Crystal, Space group, System, Method, Result
Ti3SnO8, P2, -, derived from a search for surface states (r2SCAN), surface-to-bulk band gap ratio (semilocal DFT) 89 %
Sc6O, P-31m, -, r2SCAN+rVV10, density 3.27 g cm⁻³; energy above the lowest-energy combination of other phases 17 meV/atom; E_coh 4.94 eV/atom; total density of states (TDOS) at EF 0.79 per eV per atom
WCr2, I4/mmm, (101) surface, DFT-r2SCAN, surface energy 3.18 J m-2
NdTa3O9, P21/m, -, DFT-HSE06, density 8.24 g cm⁻³; energy above the lowest-energy combination of other phases -6 meV/atom
TiHCl, R-3m, -, DFT-r2SCAN, atomic volume 14.6 Å^3/atom
ordered Mg0.5Cd0.5SnP2(121) slab, I-4, -, DFT-r2SCAN, surface energy 0.83 J m-2
ScC, Pnma, -, DFT-r2SCAN, bulk modulus B 162 GPa
Ti3Re2Ni, P4/mmm, -, DFT-r2SCAN, atomic volume 14.5 Å^3/atom
Ba5Bi5O13, C2, interstitial H, "the study of a defect (r2SCAN, against HSE06's band edges)", "defect formation energy E_f (EF at midgap, most favorable chemical potentials) 0.15 eV"
CdAu2GeTe2Se2, C2, -, "HSE06 with spin-orbit coupling where it matters, at 300 K", HSE06 hole DOS mass 0.98 m_e
Mn2Ni, Immm, -, "r2SCAN, from the Fermi surface", mean free-carrier plasma frequency ωpl 4.78 eV
Hf3Ge2, P4/mbm, (310) surface, DFT-PBEsol, surface energy 2.11 J m-2
Ga15WSe40, P1, -, r2SCAN+rVV10, modulus of rigidity (G) 13 GPa; modulus of elasticity in tension 32 GPa
brucite Mg(OH)2, P-3m1, "scheme: MBD-FI, parts: layers", HSE06+TS (on r2SCAN+rVV10's structures), E_exf (HSE06+TS) 51.3 meV/Å²
K3BiO3, I-43m, (100) surface, r2SCAN+rVV10, semilocal EA 0.52 eV; depth of the valence band maximum below the vacuum level in semilocal DFT 3.79 eV
Nb48Si15Sb, P1, -, DFT-r2SCAN, magnetic moment 0.00 μB per atom
Zn32O15Se16S, I-4, -, r2SCANh, atomic volume 16.6 Å^3/atom
Cu2ZnGeTe3S(110) slab, Cm, -, r2SCAN+rVV10, surface energy 0.56 J m-2
beta-V2N, P-31m, Mo in dilute solid solution, DFT-r2SCAN, solution energy of Mo on the V site 0.64 eV; solution energy of Mo on the V site at saturation 0.64 eV; volume change per Mo atom substituting for V 3.0 Å3; solute–vacancy binding energy of Mo substituting for V 0.51 eV
Y2CoIn6, Cmmm, -, DFT-r2SCAN, bulk modulus B 56 GPa
AgHg2GaS4, I-42m, -, an optimally tuned hybrid with spin-orbit coupling, computed band gap 1.34 eV
AsS, Pbcn, H_i, "r2SCAN+rVV10, against HSE06's band edges", deepest defect level measured from the nearest band edge 0.40 eV; donor transition level below the conduction band minimum 0.40 eV; acceptor ionization energy 0.81 eV; defect formation energy of interstitial hydrogen in the +1 charge state for EF at the top of the valence band 0.67 eV
SrMo5O8(011) slab, P21/c, -, DFT-r2SCAN, r2SCAN molecular adsorption energy of H2 -0.17 eV
Pd4Cu(001) slab, I4/mmm, -, DFT-r2SCAN, work function Φ 5.10 eV
MgZnGe(100) slab, Pnma, -, DFT-r2SCAN, r2SCAN molecular adsorption energy of CH4 -0.09 eV
NbTe4, P4/mcc, -, r2SCAN+rVV10, bulk modulus B 42 GPa
Ba3Mo2O9, R-3c, -, DFT-r2SCAN, density 6.02 g cm⁻³; energy above the lowest-energy combination of other phases 8 meV/atom; E_coh 5.86 eV/atom
SrZrSi2O7, P21/c, (110) surface, DFT-r2SCAN, surface energy 1.23 J m-2
ordered AgIn0.5Ga0.5Se2, I-4, -, r2SCAN+rVV10, density 5.71 g cm⁻³; energy above the lowest-energy combination of other phases 1 meV/atom; E_coh 3.36 eV/atom
Hf2Cr2C3, C2/m, ISPIN = 1, DFT-r2SCAN, enthalpy of formation -0.55 eV/atom
Y10Ge3Bi3, P-62m, -, r2SCAN+rVV10, atomic volume 26.8 Å^3/atom
AgTa3O8(011) slab, Ibam, -, "band alignment (HSE06, as a correction to r2SCAN)", "ΔEc vs cubic SiC (HSE06) -0.09 eV; valence-band discontinuity ΔEv seen by holes from cubic SiC (HSE06 hybrid functional) 1.58 eV; HSE06 barrier height min(Φe, Φh) from SiC (cubic) for the most stable surface orientation -0.09 eV"